Computed values

At the r2SCAN meta-GGA level, a Si dangling bond (backed by three O) with P in place of the Si near the interface of SiO2 on Si(001) (3.1 Å into the amorphous SiO2 from interface 1) (remark: one site in one model; shallow levels aren't counted) shows a most stable charge state over the full Si bandgap of 0.00 e.